First-principles data

Q: What does r2SCAN+rVV10//rev-vdW-DF2 give for CH2CH(CH2)O/Rh(100) (remark: the same calculation in rev-vdW-DF2 missed its lab check)?
A: The formation energy taking CH4(g), H2O(g) and H2(g) as reference states is 2.46 eV.